Calculated properties

When tin on the Al sublattice at the Σ3 (111)[1-10] symmetric tilt grain boundary in NiAl with the CsCl structure (3.52 solute atoms per nm²) is calculated with r2SCAN + Landauer transport (remark: this method missed its lab check on pure metals' clean boundaries; may not be converged), the specific resistance added to the clean boundary's is 0.002 fΩ m², the specific resistance is 0.702 fΩ m², the mean electron reflection probability is 43.1 % and the Landauer conductance per area is 0.6144 ×10¹⁵ S/m².
We ran ωB97X-D3(BJ) on the reactant complex of the gas-phase ligand exchange Cu(dmap)2 + Al(CH3)3 → Cu(dmap)(CH3) + Al(dmap)(CH3)2 (doublet; dmap: 1-dimethylamino-2-propoxide) and found that its entropy at 298 K and 1 bar relative to the separated reactants is -199.5 J/(mol K), its total Hirshfeld charge on the first reactant's atoms is 0.38 e and its net spin population on the first reactant's atoms is 1.00.
When an In atom (with a share of the trapped electrons; neighbours O at 2.15, 2.25, 2.31 and 2.31 Å; nearest metal In at 2.77 Å; 2.65 Å from the defect) at interstitial H (charge -1; as a hydroxyl; nearest metals In at 2.5 Å, Zn at 2.5 Å, In at 2.6 Å, In at 2.7 Å and In at 3.0 Å) in a-InZnO (In:Zn = 2:1) is calculated with HSE06 on r2SCAN geometries (remark: such values missed their lab check, which had only other elements; a learned potential made the glass; it may ionize in a larger cell; metals trap two of the electrons, and in HSE06 such forms are almost never as stable as charge +1; the sign means little, as η is near 1), the quadrupole coupling C_Q of ¹¹⁵In is 235 MHz and the field-gradient asymmetry η is 0.99.
When the aqueous reaction H3PO4 + Al(OH)2(NHAlF2(H2O))(H2O) → P(O)(OH)2(OAlF2(H2O)) + Al(OH)2(NH2)(H2O) (undissociated molecules at 1 mol/L in pure water, no explicit solvent) is calculated with DLPNO-CCSD(T)/CBS//B3LYP-D4 plus ωB97M-V/SMD solvation (remark: checked against only a few measurements), the Gibbs energy of reaction at 25 °C is -67.6 kJ/mol.
We ran HSE06-D3(BJ)//r2SCAN+rVV10 on the etch step (*N)2(*NH)SiCl + Cl2(g) → (*N)(*NH)SiCl2 + *NCl (Cl2 breaking the Si-N back bond (to *N)) on (0001) face of beta-Si3N4 carrying 6.0 NH2 and 6.0 NH groups per square nanometer (1.50 nm² cell) (remark: not checked against measurements) and found that its adsorption energy before reaction (negative if bound) is -0.56 eV, its reaction energy (from the separated reactants to the product) is 3.00 eV and its reaction energy (from the separated reactants to the product, at the best site found) is 2.45 eV.
When an O atom (neighbours Ga at 1.82 Å (which has 4 O), Ga at 1.83 Å (4 O), Zn at 1.93 Å (4 O)) in amorphous Ga-Zn oxide (Ga:Zn = 1:1) (defect-free, quenched sample 5, 1 eV broadening, energy scale calibrated to ZnO's measured peak) is calculated with r2SCAN with a full core hole (remark: such values missed their lab check; a learned potential made the glass), the onset of the O K-edge absorption (where the cross-section reaches 0.25 Mb) is 532.94 eV, the centroid of the O K-edge absorption (over 528 to 548 eV) is 538.71 eV, the peak energy of the O K-edge absorption (1st of 2 peaks) is 536.6 eV and the peak energy of the O K-edge absorption (2nd of 2 peaks) is 538.2 eV.
When an O atom (bonded to 1 In and 3 Zn; 3.00 Å from the defect) at an O vacancy with one H 3.8 Å away (charge -1; as H on metal; the missing O was bonded to 1 In, 1 Ga and 2 Zn; the metals nearest to the vacant site are Zn at 1.6 Å, In at 1.6 Å, Zn at 2.1 Å, Zn at 2.4 Å and Ga at 2.9 Å) in a-InGaZnO (In:Ga:Zn = 1:1:4) is calculated with r2SCAN meta-GGA (remark: not checked against measurements; a learned potential made the glass; it may ionize in a larger cell; metals trap two of the electrons, and in HSE06 such forms are almost never as stable as charge +1; without the cell's charged background, about 0.2 eV higher per unit of positive charge; with the core hole its sign may differ), the initial-state O 1s binding-energy shift (relative to its element's mean in the defect-free film) is -0.29 eV and the initial-state O 1s binding-energy shift (relative to the same atom without the defect) is -0.19 eV.
We ran HSE06 hybrid DFT on Zn-on-Hf substitutional defect near the amorphous HfO2/amorphous InGaZnO4 heterointerface (1.3 Å into the amorphous HfO2 from interface 2, at a site bonded to 6 O, Fermi level at the VBM of amorphous InGaZnO4, against hcp Zn and hcp Hf) (remark: one site in one model; a hybrid's energy for a metal is a doubtful reference; not checked against measurements) and found that its formation energy (charge -1) is 11.17 eV and its formation energy (charge -2) is 13.03 eV.
We ran rev-vdW-DF2 on an As adatom on bare GaAs(110) (remark: the same calculation in r2SCAN+rVV10 missed its lab check on barriers; a lower route may have been missed) and found that its hopping diffusion barrier in the easiest direction is 0.931 eV and its hopping diffusion barrier in the second easiest direction is 1.097 eV.
When an O atom (bonded to 3 Ga and 1 Zn; to 2 Ga and 1 Zn without the defect; 3.48 Å from the defect) at an O vacancy holding one H (charge -1; as H on metal; the missing O was bonded to 3 Ga; nearest metals Ga at 1.7 Å, Ga at 1.8 Å, Ga at 2.2 Å, Zn at 2.9 Å and Ga at 3.1 Å) in a-GaZnO (Ga:Zn = 2:1) is calculated with LAK on r2SCAN geometries (remark: such values missed their lab check; a learned potential made the glass; metals trap two of the electrons), the quadrupole coupling C_Q of ¹⁷O is 2.64 MHz.
When Re_4 supported on single-layer h-BN (lowest flat-lying form) is calculated with r2SCAN+rVV10 (remark: the flat form isn't level), the shortest Re-Re distance within the cluster is 2.25 Å, the shortest distance to a surface N atom is 2.42 Å, the net Bader charge on the cluster is 0.18 e, the net Hirshfeld spin moment on the cluster is 0.0 μB and the adhesion energy against the free cluster frozen in this shape (positive if bound) is 1.39 eV.
When Pt_Al in α-aluminum oxide (#167) (charge -1, spin 1, about C3 symmetry, nucleus: O with 4 Al at 1.85 to 1.99 Å, 4.8 Å from the atom with the most spin, mean of 3 alike) is calculated with DD-PBE0 on HSE06 geometries, the isotropic ¹⁷O hyperfine coupling a is -1.51 MHz, the axial ¹⁷O hyperfine coupling b (A∥ = a + 2b) is -0.43 MHz, the quadrupole coupling eQVzz/h of ¹⁷O is 2.85 MHz and the net spin on the atom (in its Voronoi cell) is 0.004 electrons.